{"formula": "brannerite-type CuV2O6", "sg": "C2/m", "xc": "r²SCAN", "density [g/cm³]": 4.38, "energy above competing phases [meV/atom]": 8, "cohesive energy [eV/atom]": 5.48}
{"formula": "RbOsOF4", "sg": "C2/m", "xc": "r2SCAN+rVV10", "bulk modulus [GPa]": 48}